Computed values

According to r2SCAN, ZnCd2Hg4STe6 (space group Cm) has a mixing enthalpy with respect to Cm Cd3Hg4STe6 and Cm Zn3Hg4STe6 of -1.664 meV/atom.